Computed values

According to AM05, CoFe6Mn [P4/mmm] has a density of states within about 0.4 eV of the Fermi level of 1.024 states/eV per atom, a spin polarisation near the Fermi level of 24.29 % and a largest spin moment on one atom of 2.300 μB. At the DFT-PBE level, a substitutional Au impurity at the Pt site (next to 8 Co and 4 Mn) in Pt2Co3Mn3 [P4mm] (12.5% Au-doped) (remark: not the ground state) shows a density of states within about 0.4 eV of the Fermi level of 1.057 states/eV per atom, a spin polarisation near the Fermi level of -32.52 %, a net spin moment of the cell of 66.25 μB and a largest spin moment on one atom of 3.519 μB. According to DFT-PBEsol, a substitutional Cd impurity at the Al site (site 1 of 4) in Al8Ni4Co3Rh [P4/mmm] (6.25% Cd-doped) has a density of states within about 0.4 eV of the Fermi level of 0.500 states/eV per atom. At the DFT (LDA) level, a substitutional Au impurity at the Os site in A15 OsMo3 (sublattice concentration 1/8) shows a density of states within about 0.4 eV of the Fermi level of 0.967 states/eV per atom. According to WC, ordered Hf0.5Zr1.5CN [C2] has a density of states within about 0.4 eV of the Fermi level of 0.242 states/eV per atom. At the LAK level, Al3Ru2 [I4/mmm] shows a density of states within about 0.4 eV of the Fermi level of 0.259 states/eV per atom. According to DFT-PBEsol, LaC2 [Fmmm] has a density of states within about 0.4 eV of the Fermi level of 0.337 states/eV per atom, a shear modulus (Hill average) of 36.15 GPa, a Young's modulus (Hill average) of 96.98 GPa, a Poisson's ratio (Hill average) of 0.341, a longitudinal speed of sound in a polycrystal of 5.237 km/s and a transverse speed of sound in a polycrystal of 2.570 km/s. According to DFT-PBE, a substitutional Zr impurity at the vanadium site in ordered HfVGe0.5Si0.5 [P4mm] (sublattice concentration 1/8) has a density of states within about 0.4 eV of the Fermi level of 0.487 states/eV per atom. According to revPBE, the (11-20) facet of SiC [P63/mmc] (4.3 Å thick) (remark: doubtful) has a density of states within about 0.4 eV of the Fermi level of 0.441 states/eV per atom. At the r2SCAN+D3(BJ) level, a substitutional Sb impurity at the Te site (site 1 of 8) in ordered W0.25Mo0.75Te2 [Pm] (sublattice concentration 1/16) shows a density of states within about 0.4 eV of the Fermi level of 0.301 states/eV per atom. According to PW91, IrRu3O8 [Pmmm] has a density of states within about 0.4 eV of the Fermi level of 0.593 states/eV per atom. According to DFT-PBE, a neutral native N interstitial in TiN [I4/mmm] (-4.5% biaxial strain in the (001) plane, 32-atom supercell) has a density of states within about 0.4 eV of the Fermi level of 0.334 states/eV per atom. At the DFT-PBEsol level, TiLaO3 [R-3c] shows a density of states within about 0.4 eV of the Fermi level of 0.440 states/eV per atom. At the DFT (r2SCAN) level, a substitutional As impurity at the Ge site (site 2 of 3) in ordered Si2.5Ge1.5C [Cm] (sublattice concentration 1/9) shows a density of states within about 0.4 eV of the Fermi level of 0.111 states/eV per atom. At the PBE+D3(BJ) level, a neutral vacant S site (site 2 of 4) in ordered TaW0.5Mo0.5S4 [Pmm2] (24-atom supercell) shows a density of states within about 0.4 eV of the Fermi level of 0.250 states/eV per atom. At the DFT-PBEsol level, TaSi4C5 [Imm2] shows a density of states within about 0.4 eV of the Fermi level of 0.208 states/eV per atom. At the DFT-PBEsol level, a neutral vacant W site (next to 6 Ge and 4 Si) in ordered WGe0.75Si1.25 [Amm2] (24-atom supercell) shows a density of states within about 0.4 eV of the Fermi level of 0.241 states/eV per atom. According to DFT-PBE, a neutral B interstitial in Fe2Co21B6 [Fm-3m] (29-atom cell) has a density of states within about 0.4 eV of the Fermi level of 0.952 states/eV per atom, a spin polarisation near the Fermi level of -48.83 %, a net spin moment of the cell of 27.46 μB and a largest spin moment on one atom of 2.890 μB. At the DFT-PBE level, Sb substituting for Pb (site 5 of 5) in Pt2Pb7Sn [Cm] (14.3% Sb) shows a density of states within about 0.4 eV of the Fermi level of 0.497 states/eV per atom. At the DFT (LDA) level, a substitutional B impurity at the C site in Nb2CN [P-6m2] (sublattice concentration 1/12) shows a density of states within about 0.4 eV of the Fermi level of 0.508 states/eV per atom. According to BLYP, a substitutional N impurity at the O site (site 1 of 8) in Cr3MoO8 [Pm] (12.5% N-doped) has a density of states within about 0.4 eV of the Fermi level of 0.339 states/eV per atom, a spin polarisation near the Fermi level of 57.70 %, a net spin moment of the cell of 6.629 μB and a largest spin moment on one atom of 2.458 μB. At the LAK level, a neutral vacant Sn site (next to 6 Ca and 3 Cd) in SnCdCa [P31m] (27-atom supercell) shows a density of states within about 0.4 eV of the Fermi level of 0.199 states/eV per atom. At the DFT (r2SCAN) level, WMoTe4 [Pm] shows a density of states within about 0.4 eV of the Fermi level of 0.268 states/eV per atom. According to DFT-PBE, a substitutional Pb impurity at the Nb site in NbTiCN [P4/mmm] (sublattice concentration 1/8) has a density of states within about 0.4 eV of the Fermi level of 0.380 states/eV per atom.